DFT results

cubic Y₂O₃ (Ia3̄), oxygen–hafnium complex (Oᵢ–Hf_{Y}), charge 0, spin 1/2, on the Y site with 6 O at a mean 2.28 Å, about C1 symmetry, nucleus: Y with 7 O at 2.23 to 2.52 Å, 2.52 Å from the atom with the most spin | DFT-HSE06 (remark: this charge is never the stable one; the isotropic part lacks core polarization) | smallest-magnitude principal value of the ⁸⁹Y hyperfine tensor 0.88 MHz | ⁸⁹Y hyperfine A-tensor eigenvalue of second-largest magnitude 0.92 MHz | largest-magnitude principal value of the ⁸⁹Y hyperfine tensor -3.35 MHz